Calculated properties

Within optB88-vdW//rev-vdW-DF2, the reaction tmm* → CH2C(CH)CH2* + H* on Al/Cu-terminated η2-CuAl(001) (axes b < c < a) (tmm: trimethylenemethane) (remark: not checked against measurements) is found to have a reaction energy (each species adsorbed separately) of 0.87 eV.

Within PBE0-D3(BJ)//ωB97X-D3(BJ), the gas-phase ligand exchange GeH2Cl2 + AlH3 → GeH3Cl + AlH2Cl (remark: not checked against measurements) is found to have an activation enthalpy at 298 K (from separated reactants, singlet path) of -23.6 kJ/mol.

O on As's site next to Si on Ga's site in zinc-blende GaAs (space group F-43m) (charge -1, spin 1/2, about Cs symmetry) was studied in DD-PBE0 on HSE06 geometries (remark: this charge is never the stable one), where its net spin on all the As atoms equals 0.41 electrons, its net spin on all the Ga atoms equals 0.57 electrons, its net spin on all the O atoms equals 0.03 electrons and its net spin on all the Si atoms equals 0.00 electrons.

Within r2SCAN, vacancy-mediated W diffusion on the Ta sublattice in theta-tantalum mononitride (path: the lowest for long-range travel along one line) (remark: a rival form or path lies close; not checked against measurements) is found to have a lowest principal value of the saddle's elastic dipole less the ground state's orientation average (positive if it expands the crystal) of -1.6 eV, a middle principal value of the saddle's elastic dipole less the ground state's orientation average (positive if it expands the crystal) of 6.7 eV and a highest principal value of the saddle's elastic dipole less the ground state's orientation average (positive if it expands the crystal) of 15.9 eV.

The band of the wag of CH2 bonded to C and Ga (mixed with the rock of CH3 bonded to C; 2 modes per cell) at the reacting site after the step O-H* + GaEt3 → O-GaEt2* + C2H6 on OH-covered monoclinic HfO2(-111) (2.3 terminal OH nm⁻², 2.3 bridging OH nm⁻²) (1.3 nm² supercell) was studied in rev-vdW-DF2 (remark: not checked against measurements; the product may have lower forms), where its infrared intensity (per cell, field normal to the surface) equals 0.3 km/mol.

An O atom (neighbours Ga at 1.82 Å (which has 4 O), In at 2.17 Å (5 O), Ga at 2.17 Å (5 O), In at 2.29 Å (6 O)) in amorphous InGaO_x (In/Ga = 1/2) (defect-free, melt-quenched sample 6, broadened by 1 eV, energy scale aligned to the experimental peak of ZnO) was studied in r2SCAN with half a core hole (remark: not checked against measurements; a learned potential made the glass), where its peak cross-section of the O K-edge absorption (1st of 2 peaks) equals 1.07 Mb and its peak cross-section of the O K-edge absorption (2nd of 2 peaks) equals 1.06 Mb.

Within rev-vdW-DF2, CH2CHCH* on Al/Cu-terminated θ-CuAl2(101) is found to have a net Bader charge on the adsorbate of -1.36 e, a work function change on adsorption (one adsorbate per 1.41 nm²) of -0.15 eV and a highest harmonic wavenumber of the adsorbate of 3009 cm-1.

A vanadium-for-In substitution in InAl7N8 (space group Cm) (ordered alloy, chemical potentials referenced to the elemental phases) was studied in HSE06 (remark: a hybrid suits this metal reservoir poorly; not checked against measurements), where its formation energy with Fermi level in mid gap equals -2.51 eV, its most stable charge with Fermi level in mid gap equals 1 e, its formation energy with Fermi level at valence band top (charge +2) equals -6.10 eV, its formation energy with Fermi level at valence band top (charge +1) equals -4.78 eV and its formation energy with Fermi level at valence band top (charge 0) equals -2.48 eV.

A surface Zr atom (bonded to 6 O and H, and to C of the adsorbate; 1.3 Å below the adsorbate-free surface's top heavy atom) beside intact adsorbed InMe3 on monoclinic ZrO2(-111) hydroxylated to 4.5 bridged OH groups/nm² (0.75 nm⁻² coverage) was studied in r2SCAN on r2SCAN+rVV10 geometries (remark: a bond of the surface opens), where its Bader charge of Zr (ground state) equals 2.65 e and its Bader charge of Zr (with the core hole, counting its charge) equals 2.66 e.

The reaction Cr(acac)* + F* + Hacac(g) → Cr(acac)2* + HF(g) at a top Cr atom (originally bonded to 5 F) on CrF3(01-12), fivefold site (surface unit cell of 1.27 nm²) was studied in HSE06-D3(BJ)//r2SCAN+rVV10 (remark: not checked against measurements; a state may be metastable; crowded by its periodic images), where its reaction energy of the ligand's uptake equals -0.27 eV.

Within r2SCAN with semicore states, an O atom (bonded to 4 Zn at 1.94 to 1.99 Å) in amorphous Ga-Zn oxide (Ga:Zn = 1:5) (defect-free, quenched sample 7) (remark: such values missed their lab check; a learned potential made the glass) is found to have a quadrupole coupling C_Q of ¹⁷O of 2.08 MHz.

Within r2SCAN+rVV10, the band of the rock of CH3 bonded to C (mixed with the rock of CH2 bonded to C and N; the lower in wavenumber of 2 such; 2 modes per cell) at the reacting site after the step N-H* + Hf(NEtMe)4 → N-Hf(NEtMe)3* + HNEtMe on β-Si3N4(0001) with 6.0 NH2/nm² and 6.0 NH/nm² (1.5 nm² supercell) (remark: the product may have lower forms) is found to have a share of the named motion in the band of 44 %.

A Ga atom (bonded to 5 O at 1.89 to 2.06 Å) in a-In–Ga–Zn–O with cation ratio In:Ga:Zn = 1:2:1 (sample 8, generated by quenching, no defect introduced) was studied in LAK on r2SCAN geometries (remark: such values missed their lab check; a learned potential made the glass), where its quadrupole coupling C_Q of ⁷¹Ga equals 8.7 MHz.

Within rev-vdW-DF2//r2SCAN+rVV10, the etch step (*Ge)2GeH2 → the surface without it + GeH2(g) (GeH2 leaving; once the site has reacted with 1 H2) on (100)-oriented Si0.5Ge0.5 with a 2×1 surface whose dimer atoms each carry one H (1.22 nm² supercell) (remark: r2SCAN+rVV10 missed its lab check on desorption; one random arrangement of the alloy) is found to have a reaction energy (to the separated products) of 3.45 eV.

Within rev-vdW-DF2, breakdown of CHCCO already adsorbed on rhodium (100) into CHC* and CO* (remark: not checked against measurements) is found to have a reaction energy (each species adsorbed separately) of -0.96 eV.

Within r2SCAN ΔSCF on r2SCAN+rVV10 geometries, a C atom (in C2H5; bonded to 2 H and C, and to Zn of the surface) of the adsorbed product of the step ZnEt2 → ZnEt* + Et* on unfunctionalized (10-10) face of ZnO in the wurtzite structure (0.75 nm⁻² coverage) (remark: not checked against measurements; the product may have lower forms) is found to have a core-level C 1s binding-energy shift (relative to C bonded to 2 H, C and Zn in gaseous ZnEt2) of -1.27 eV, an initial-state part of the C 1s shift (relative to C bonded to 2 H, C and Zn in gaseous ZnEt2) of 0.20 eV and a final-state (screening) part of the C 1s shift (relative to C bonded to 2 H, C and Zn in gaseous ZnEt2) of -1.47 eV.

A Mg-for-Si substitution complexed with a P-for-C substitution (Mg_Si–P_C) in 4H-silicon carbide (space group P63mc) (polytype 4H, total charge Q = -1, local symmetry C_3v) was studied in PBEsol at r2SCAN's lattice, where its mean distance from Mg to 3 C neighbours (for the defect's Mg) equals 2.040 Å.

A C-for-O substitution complexed with a La-for-Zr substitution (C_O–La_Zr) in HfZrO4 (HZO) (space group Pc) (polar orthorhombic phase, Hf and Zr in alternate (001) planes, charge -1, on the O site with 2 Hf at 2.13 to 2.25 Å and 2 Zr at 2.13 to 2.26 Å, atom: C with 1 O at 1.57 Å, 2 Hf at 2.12 to 2.36 Å, 1 Zr at 2.13 Å and 1 La at 2.47 Å, part of the defect) was studied in r2SCAN ΔSCF (remark: such values missed their lab check), where its core-level C 1s binding-energy shift (relative to C on O's site at charge -2) equals 2.59 eV, its initial-state part of the C 1s shift (relative to C on O's site at charge -2) equals 2.31 eV and its final-state (screening) part of the C 1s shift (relative to C on O's site at charge -2) equals 0.28 eV.

A Hf atom (bonded to 5 O at 1.98 to 2.25 Å; 2.0 Å from the defect's centre; 2.7 Å into the amorphous HfO2 from the SiO2/HfO2 interface nearest the channel's upper face) at an O vacancy (charge 0; 3.5 Å into the amorphous HfO2 from the SiO2/HfO2 interface nearest the channel's upper face) in a stack of HfO2/SiO2 bilayer on (001) silicon was studied in PBEsol ΔSCF on HSE06 geometries (remark: atoms' shifts narrowly missed their lab check; one small model of the interface; without the defect, a final state kept from drawing electrons into an empty level; a final state kept from drawing electrons into an empty level; the frozen core made Hf's shifts 21% too large in test molecules), where its core-level Hf 4f binding-energy shift (relative to the same atom without the defect) equals -0.57 eV, its initial-state part of the Hf 4f shift (relative to the same atom without the defect) equals -0.16 eV and its final-state (screening) part of the Hf 4f shift (relative to the same atom without the defect) equals -0.41 eV.

a 6-cation-layer (10-11) free-standing slab of La2O3 in the hexagonal P-3m1 phase (planes indexed in a 3.9 × 3.9 × 6.1 Å lattice, (2×1) surface mesh, loading of 3 H2O/55 Å² on each face) was studied in one-shot HSE06 on r2SCAN+rVV10 orbitals and geometries (remark: not checked against measurements), where its energy relative to the bulk hexagonal (P-3m1) phase and free H2O at 0 K equals -117.1 meV per cation.

An O atom (bonded to 3 Zn; 3.56 Å from the defect) at interstitial H (charge +1; as a hydroxyl; nearest metals Ga at 2.4 Å, Zn at 2.4 Å, Ga at 2.6 Å, Ga at 3.1 Å and Ga at 3.3 Å) in amorphous GaZnO_x (Ga/Zn = 2/1) was studied in r2SCAN (remark: not checked against measurements; a learned potential made the glass; without the cell's charged background, about 0.2 eV higher per unit of positive charge; with the core hole its sign may differ), where its initial-state O 1s binding-energy shift (relative to its element's mean in the defect-free film) equals -0.96 eV and its initial-state O 1s binding-energy shift (relative to the same atom without the defect) equals -0.01 eV.

V migration by the vacancy mechanism in Ti5Si3 (space group P63/mcm) (on Ti's site, paired with a vacancy of Ti) was studied in RPBE on r2SCAN geometries (remark: not checked against measurements; activation energies built on it missed their lab check), where its migration barrier (along [001]) equals 2.88 eV, its upper bound on the migration barrier (in all three dimensions) equals 3.41 eV and its top of the highest hop in which the guest moves (above the lowest guest-vacancy pair) equals 2.20 eV.

Within r2SCAN, H diffusion along the symmetric tilt grain boundary of hcp Ru with boundary plane (11-21) and tilt axis [1-100] (remark: this method missed its lab check) is found to have a segregation energy from its most stable site in bulk Ru (negative if bound) of 0.02 eV.

Within r2SCAN+rVV10, an interstitial H atom close to the interface of amorphous HfO2 with single-layer WSe2 (within amorphous HfO2, 5.6 Å off interface 2, attached to 1 O in charge state q = +1, to 3 Hf in charge state q = -1) (remark: one site in one model; shallow levels aren't counted) is found to have a stable charge with the Fermi level at the VBM of monolayer WSe2 of 1 e and a stable charge with the Fermi level at the CBM of monolayer WSe2 of -1 e.

Ba on Al's site in Al8SbAs7 (space group F-43m) (an ordered alloy, on the 16e site with 4 As neighbours at a mean 2.48 Å) was studied in DD-RSH-CAM (remark: a charge may not be stable; this method missed its lab check on levels), where its zero phonon line (electron capture at charge 0) equals 0.98 eV, its relaxation energy (electron capture at charge 0) equals 0.22 eV, its mean phonon energy (electron capture at charge 0) equals 27 meV, its classical barrier to nonradiative capture (electron capture at charge 0) equals 0.64 eV, its emission peak if radiative (electron capture at charge 0) equals 0.76 eV and its emission width at 300 K (electron capture at charge 0) equals 0.26 eV.

Within HSE06 on r2SCAN geometries, an O atom (bonded to 2 In and 1 Ga; 3.74 Å from the defect) at interstitial H (charge -1; as a hydroxyl; nearest metals In at 2.4 Å, Ga at 2.5 Å, In at 2.5 Å, In at 2.6 Å and Zn at 2.7 Å) in a-In–Ga–Zn–O with cation ratio In:Ga:Zn = 4:1:1 (remark: such values missed their lab check; a learned potential made the glass; it may ionize in a larger cell; metals trap two of the electrons, and in HSE06 such forms are almost never as stable as charge +1; includes a lasting rearrangement of the glass; the sign means little, as η is near 1) is found to have a quadrupole coupling C_Q of ¹⁷O of -3.64 MHz.

Within rev-vdW-DF2, an ordered monolayer of the sulfonic acid C4H10O3S (R-SO3H → RSO3* + ½ H2, R = butyl) on clean iridium (111) surface (molecules packed at 4.49 per nm², 2 to a cell) (remark: this kind of calculation missed its lab check; such tilts were far too large) is found to have a mean tilt of the tails from the surface normal of 34 degrees.

the entrance-channel complex of the gas-phase WH3(O)F + AlH3 → WH4(O) + AlH2F exchange reaction (S = 0) was studied in ωB97X-V, where its W-Al distance (additional bond between the two reactants) equals 2.83 Å, its W-Al Mayer bond order (additional bond between the two reactants) equals 0.22, its O-Al distance (additional bond between the two reactants) equals 1.89 Å, its O-Al Mayer bond order (additional bond between the two reactants) equals 0.62 and its total Hirshfeld charge on the first reactant's atoms equals 0.01 e.

Re on Pd's site in amorphous Pd80Si20 (mean over sites) was studied in RPBE on r2SCAN geometries (remark: not checked against measurements; a learned potential made the glass), where its substitution energy (against bulk Re and bulk Pd) equals 1.89 eV.

Within transition-state theory on RPBE//r2SCAN+rVV10, the etch step (*N)(*O)2Si(NH2) + H2O(g) → (*N)(*O)Si(NH2)(OH) + *OH (H2O breaking the Si-O back bond) on Si2N2O (amorphous, surface groups per nm²: 1.7 NH2, 3.4 OH, 3.4 NH) (central Si with r(Si–O) = 1.63, 1.64 Å and r(Si–N) = 1.71, 1.72 Å before reaction, scissile bond 1.63 Å, A_cell = 1.18 nm²) (remark: r2SCAN+rVV10 missed its lab check on barriers; a higher saddle may lie on the way; its edge-sharing tetrahedra may be unusually reactive; one patch of a glass that a learned potential made; one site of one small amorphous model; the surface is metastable, as it has a lower form) is found to have a log10 of the rate of crossing the barrier in s⁻¹ (from the gas at 1 Torr, per free site, 250 °C) of -11.4, a log10 of the rate of crossing the barrier in s⁻¹ (from the gas at 1 Torr, per free site, 600 °C) of -6.0, a log10 of the rate constant of crossing the barrier in s⁻¹ (from the adsorbed state, 25 °C) of -14.0 and a log10 of the rate constant of crossing the barrier in s⁻¹ (from the adsorbed state, 250 °C) of -2.7.

A C-for-N substitution complexed with a missing B atom (C_N–v_B) in c-boron nitride (defect charge 0, total spin 1, approximate point group C3v) was studied in PBEsol on HSE06 geometries (remark: such values missed their lab check; not corrected for spin contamination), where its zero-field splitting D (spin-spin part only) equals 3475 MHz and its size of the zero-field splitting E (spin-spin part only) equals 0.00 MHz.

the gas-phase reaction W(OH)2Cl3 + H2O → W(OH)3Cl2 + HCl was studied in transition-state theory with Eckart tunneling on ωB97M-V//ωB97X-D3(BJ) (remark: this method missed its lab check on rates; strong spin-orbit coupling is left out), where its log10 of the reaction probability per collision (100 °C, high-pressure limit) equals -6.0, its log10 of the reaction probability per collision (200 °C, high-pressure limit) equals -5.7, its log10 of the reaction probability per collision (300 °C, high-pressure limit) equals -5.5 and its log10 of the reaction probability per collision (400 °C, high-pressure limit) equals -5.4.